Compound, Case, Theory, Remark, Result
a Si dangling bond (backed by two N and one O) with added Cl near the interface of Si2N2O on Si(001), 3.4 Å into the amorphous Si2N2O from interface 2, HISS, "one site in one model; the site was built around H, so may be tight; a lower structure may be missing; not checked against measurements", "binding energy with respect to atomic Cl (positive = exothermic binding), q = 0 → 0 2.58 eV; binding energy Eb with respect to a free Cl atom (EF at the Si VBM, Eb > 0 if bound) 0.59 eV; dissociation energy to release a free Cl atom with the Fermi level at midgap of Si (positive if bound) 1.29 eV; binding energy relative to an isolated Cl atom with the Fermi level at the Si conduction band minimum (positive = bound) 2.00 eV"
a Si dangling bond (backed by three N) with added Cl near the interface of Si3N4 on the polar faces of Al0.25Ga0.75N, "5.1 Å into the amorphous Si3N4 from interface 2, the N face, (000-1), of Al0.25Ga0.75N against Si3N4", HSE06 hybrid DFT, "one site in one model; the site was built around H, so may be tight; a lower structure may be missing; not checked against measurements", "binding energy with respect to atomic Cl (positive = exothermic binding), q = 0 → 0 3.60 eV; binding energy of Cl in the p-type limit (EF at the Al0.25Ga0.75N VBM, free-atom reference, positive if bound) 1.76 eV; energy gain on capture of a neutral Cl atom from vacuum (Fermi level at the centre of the Al0.25Ga0.75N gap, positive if exothermic) 3.60 eV; E_bind(Cl) (isolated-atom reference, exothermic positive, EF = E_CBM of Al0.25Ga0.75N) 3.05 eV"